Computed values

r²SCAN+rVV10 run on (100) cubic Pt1 Se1 Sn1 surface (space group P2₁3) finished: surface energy γ = 1.1 J m-2
r²SCAN run on Zn2Si2AsP3 (space group C2), (30-1) surface finished: surface energy γ = 0.9 J m-2
r²SCAN run on (11-23) hexagonal B1 La1 Pt4 surface (space group P6/mmm) finished: surface energy γ = 1.6 J m-2
r²SCAN run on CeCoAl (space group C2/m), (31-1) surface, no spin finished: surface energy γ = 1.3 J m-2
r²SCAN+rVV10 run on PtCd7Sb16 (space group I222), (010) surface finished: surface energy γ = 0.4 J m-2
r²SCAN run on (101) orthorhombic Ag4 O5 Sb2 surface (space group Pnna) finished: surface energy γ = 0.2 J m-2
r²SCAN run on (10-11) hexagonal Mo1 N2 Ti1 surface (space group P-6m2) finished: surface energy γ = 2.4 J m-2
r²SCAN run on Ta4SiC2 (space group P63/mmc), (0001) surface finished: surface energy γ = 2.9 J m-2
r²SCAN run on triclinic Ag₂PbP₂O₇ (silver lead pyrophosphate) (space group P-1), (-111) surface finished: surface energy γ = 0.4 J m-2
r²SCAN run on (100) orthorhombic Cd1 Se4 Te1 Zn4 surface (space group Imm2) finished: surface energy γ = 0.3 J m-2
r²SCAN run on Ti2Ni2Ga (space group P42/mnm), (310) surface, no spin finished: surface energy γ = 2.1 J m-2
r²SCAN+rVV10 run on (131) orthorhombic Bi1 Cs1 Hg1 Te3 surface (space group Cmcm) (remark: perhaps lowered by a distortion) finished: surface energy γ = 0.3 J m-2
r²SCAN run on (100) tetragonal Ag1 Al1 S4 Sn1 surface (space group P4₃22) finished: surface energy γ = 0.5 J m-2
r²SCAN run on HfTa5C6 (space group C2/m), (10-1) surface finished: surface energy γ = 1.8 J m-2
r²SCAN run on (105) tetragonal Nb1 Ni2 Sc1 Sn2 surface (space group I-42d), spin-paired calculation finished: surface energy γ = 2.1 J m-2
r²SCAN run on Cr5B3 (space group I4/mcm), (102) surface, no spin finished: surface energy γ = 3.5 J m-2
r²SCAN run on (111) tetragonal Al1 B2 Ir5 Sc2 surface (space group P4/mbm) finished: surface energy γ = 2.6 J m-2
r²SCAN run on (001) tetragonal Cu6 Fe1 Se8 Ti1 surface (space group P-42m) finished: surface energy γ = 0.5 J m-2
r²SCAN run on (110) tetragonal thallium indium diselenide surface (space group I4/mcm) finished: surface energy γ = 0.2 J m-2
r²SCAN run on ScW2 (space group Fd-3m), (311) surface finished: surface energy γ = 2.5 J m-2
r²SCAN run on (111) tetragonal Al1 Pt6 Ta1 surface (space group P4/mmm) finished: surface energy γ = 2.1 J m-2
r²SCAN run on Y7Rh2Te2 (space group Imm2), (010) surface finished: surface energy γ = 0.9 J m-2
r²SCAN+rVV10 run on (130) orthorhombic Cd2 Cs3 Hg1 Se9 Y3 surface (space group Cmcm) finished: surface energy γ = 0.4 J m-2
r²SCAN run on (10-11) rhombohedral Ga1 In1 Mg3 O6 surface (space group R3m) finished: surface energy γ = 1.2 J m-2
r²SCAN run on KPd3Hg2 (space group P6/mmm), (21-30) surface finished: surface energy γ = 0.8 J m-2
r²SCAN run on (221) full-Heusler ScNi₂Sn surface, spin-paired calculation (remark: perhaps lowered by a distortion) finished: surface energy γ = 1.5 J m-2
r²SCAN+rVV10 run on (120) monoclinic O3 P4 S6 surface (space group P2₁/m) finished: surface energy γ = 0.1 J m-2
r²SCAN+rVV10 run on SrGeSe2 (space group Pmc21), (100) surface finished: surface energy γ = 0.6 J m-2
r²SCAN+rVV10 run on (0001) hexagonal Ag1 Er1 Sn1 surface (space group P6₃mc) finished: surface energy γ = 1.6 J m-2
r²SCAN run on (001) orthorhombic B4 Mn1 Mo3 surface (space group Pmm2) finished: surface energy γ = 2.8 J m-2
r²SCAN run on Gd2Ni2Zn (space group P4/mbm), (201) surface finished: surface energy γ = 1.1 J m-2
r²SCAN run on (110) cubic Al5 La3 O12 surface (space group Ia-3d) finished: surface energy γ = 1.3 J m-2